First-principles data

Formula	Case	Method	Intrinsic atomic orbital charge on the most positive H [e]
aqueous [WO2(HPO4)(H2PO4)(OH)(H2O)]²⁻	distorted octahedral, singlet, ligand bound by 2 phosphoryl O, protonated at phosphoryl O ×3; ligand, in any protonation state: phosphate	ωB97M-V/SMD//B3LYP-D4 with no outer waters	0.435
water-solvated [MoO₂(C₂H₃O₂)(C₂H₄O₂)(OH)(H₂O)] complex	distorted octahedral, singlet, ligand bound by 2 carboxyl O, protonated at carboxyl O; ligand, in any protonation state: acetate	ωB97M-V/SMD//B3LYP-D4 with no outer waters	0.435